Calculated properties

Formula; Space group; System; Functional; Remark; Result
zinc-blende GaAs; F-43m; Na on Ga's site, in its lowest form at each charge; DD-r2SCAN; -; "relaxation volume (charge state -1, electron reservoir at the VBM) 13.1 Å3; relaxation volume ΔV_rel of the -1 charge state, Fermi energy at the conduction band edge -5.2 Å3; change in formation energy per unit tensile biaxial strain in the (001) plane for charge state -1 with the Fermi level at the valence band maximum -70 meV/%; lowest slope of formation energy vs. tensile strain among defect orientations, uniaxial stress along [110], charge -1, Fermi level at the valence band maximum -44 meV/%; upper limit over orientations of the formation energy vs. tensile strain slope, uniaxial stress along [110], charge -1, Fermi energy at the valence band edge -25 meV/%"
aluminum nitride; #216; Sb_Al at the (111) intrinsic stacking fault, net charge 0 e; r2SCAN (VASP); -; defect relaxation volume away from the fault, in the bulk-like region 10.3 Å3
4H-silicon carbide; #186; sulfur–vacancy defect pair (S_C–V_C), lowest formation energy configuration for each q; DD-r2SCAN; not checked against measurements; "relaxation volume (charge state +2, electron reservoir at the VBM) 7.9 Å3; relaxation volume ΔV_rel of the +2 charge state, Fermi energy at the conduction band edge 8.9 Å3; change in formation energy per unit tensile biaxial strain in the (001) plane for charge state +2 with the Fermi level at the valence band maximum -168 meV/%; lowest slope of formation energy vs. tensile strain among defect orientations, uniaxial stress along [100], charge +2, Fermi level at the valence band maximum -87 meV/%; upper limit over orientations of the formation energy vs. tensile strain slope, uniaxial stress along [100], charge +2, Fermi energy at the valence band edge -27 meV/%"
corundum (alumina); -; hafnium–zirconium defect pair (Hf_Al–Zr_Al), lowest formation energy configuration for each q; DD-r2SCAN; not checked against measurements; "relaxation volume (charge state +1, electron reservoir at the VBM) 21.7 Å3; relaxation volume ΔV_rel of the +1 charge state, Fermi energy at the conduction band edge 29.8 Å3"
HZO; #7; strontium–tungsten defect pair (Sr_Hf–W_Hf), ordered phase of the alloy, minimum-energy defect configuration at each q; DD-r2SCAN; not checked against measurements; "relaxation volume (charge state -1, electron reservoir at the VBM) 10.1 Å3; relaxation volume ΔV_rel of the -1 charge state, Fermi energy at the conduction band edge 7.9 Å3"
wurtzite GaN; P63mc; Be on Ga's site next to a vacancy of Ga, in its lowest form at each charge; r²SCAN; "the spin is unsure; not checked against measurements"; "relaxation volume (charge state -1, electron reservoir at the VBM) -4.4 Å3; relaxation volume ΔV_rel of the -1 charge state, Fermi energy at the conduction band edge -10.1 Å3; change in formation energy per unit tensile biaxial strain in the (001) plane for charge state -1 with the Fermi level at the valence band maximum 100 meV/%; lowest slope of formation energy vs. tensile strain among defect orientations, uniaxial stress along [100], charge -1, Fermi level at the valence band maximum 16 meV/%; upper limit over orientations of the formation energy vs. tensile strain slope, uniaxial stress along [100], charge -1, Fermi energy at the valence band edge 50 meV/%"
monoclinic hafnium oxide; #14; indium–titanium defect pair (In_Hf–Ti_Hf), lowest formation energy configuration for each q; r²SCAN; not checked against measurements; "relaxation volume (charge state -1, electron reservoir at the VBM) -0.2 Å3; relaxation volume ΔV_rel of the -1 charge state, Fermi energy at the conduction band edge -1.1 Å3; change in formation energy per unit tensile biaxial strain in the (001) plane for charge state -1 with the Fermi level at the valence band maximum 35 meV/%; strain derivative of the defect formation energy under uniaxial tension along [100], charge state -1, Fermi level at the VBM -33 meV/%"